| crystal | symmetry | method | result |
|---|---|---|---|
| Hf₂FeGa | P4/mmm, no. 123 | DFT-r2SCAN | Hf-projected spin moment magnitude from a calculation with spin-orbit coupling 0.21 μ_B; Fe-projected spin moment magnitude from a calculation with spin-orbit coupling 1.84 μ_B |
| KCd₄P₃ | R3̄m, no. 166 | DFT-r2SCAN | effective hole mass parallel to the ab plane 0.35 m_e; c-axis hole mass m_h,c 1.9 m_e |